* SnSi₂O₆ in C2, #5: GGA-PBEsol (remark: doubtful: it includes the strain energy of another functional's geometry) ΔE_mix vs. P3221 SiO₂ and P3221 SnO₂ 4.095 meV/atom